Crystal & Space group & System & Functional & Lowest zone-center optical phonon frequency (negative if imaginary) [cm^-1] \\
\hline
H3F2 & No. 1 & at 3 GPa & PET-OMAD-S+D3(BJ) (machine-learned potential) & 52.73 \\
CaMgAgY & F-43m & - & r2SCAN meta-GGA & 71.39 \\
stannite Cu2ZnGeS4 & I-42m & -0.5% biaxial strain in the (001) plane & r2SCAN meta-GGA & 82.65 \\
Cu3In2Ge & No. 191 & - & DFT (PBEsol) & 64.59 \\
Lu4Si3GeO14 & Pm & - & MACE-MPA-0 (machine-learned potential) & 79.68 \\
ordered Mg0.5Cd0.5S0.75Se0.25 & No. 156 & - & PBEsol+D3 & 30.74 \\
CoNi3 & No. 166 & - & MACE-MPA-0 (machine-learned potential) & 106.2 \\
Mg2GeTe4 & No. 121 & - & DFT (PBEsol) & 43.06 \\